{"compound": "Pt9Zn2Ga", "space_group": "P4/mmm", "method": "r²SCAN", "worst-axis ρ_0λ [×10⁻¹⁶ Ω m²]": 10.8}
{"compound": "La5 Rh3", "space_group": "P-1", "method": "r²SCAN", "worst-axis ρ_0λ [×10⁻¹⁶ Ω m²]": 41.4}